the gas-phase dissociative electron attachment e⁻ + RuO2(OH)2 → RuO2(OH)⁻ + OH was studied in ωB97M-V//ωB97X-D3(BJ) (remark: not checked against measurements), where its thermodynamic energy threshold E$_{thr}$ at 0 K equals -0.22 eV.

The Ga$_\text{Zn}$–V$_\text{O}$ pair in IGZO in No. 10 (with its cations ordered, on the O site with 2 Ga + 2 Zn neighbours at a mean 1.99 Å, net spin 1 μB at charge +2 and 0 μB at charge +1, in a metastable form at charge +2) was studied in DD-r2SCAN + one-dimensional multiphonon theory with HSE06 coupling (remark: one charge is never the lowest (negative U); the pair isn't bound at some charges; depends on where the coupling is taken; such values missed their lab check badly, and real capture can be far faster), where its direct MPE hole capture cross section at 300 K (initial charge +1) equals 2.1e-21 cm².

Within r2SCAN, 6.25 cat.% La-doped tetragonal (P42/nmc) ZrO$_{2}$ with charge-compensating vacancies on 1.56% of the oxygen sites and the dopants filling consecutive cation planes perpendicular to the c axis of the polar phase (stress-free, Zr30La2O63 cell) (remark: not checked against measurements) is found to have a calculated bandgap energy (counting any defect levels) of 4.43 eV.

Ni$_{3}$Sn in No. 194 (r2SCAN structure) was studied in HSE06 + Boltzmann transport with a constant mean free path (remark: not checked against measurements), where its three-axis average of the transverse orbital MR at a field-mean free path product of 100 T nm equals 1.3 %, its three-axis average of the transverse orbital MR at a field-mean free path product of 1000 T nm equals 32 %, its longitudinal orbital MR (three-axis average, field × mean free path = 100 T nm) equals 0.78 % and its longitudinal orbital MR (three-axis average, field × mean free path = 1000 T nm) equals 15 %.